Calculated properties

crystal; case; theory; remark; net Bader charge of the adsorbate [e]; adsorption-induced work function change [eV]; wavenumber of the stiffest harmonic adsorbate mode [cm⁻¹]
WO_ad on the Si-terminated (112) facet of tetragonal WSi2 in the presence of 16.9 preadsorbed silicon atoms per nm²; A = 1.24 nm²; rev-vdW-DF2; "the surface itself rearranges; the layer rearranges into a lower form than its reference"; -0.82; 0.09; 607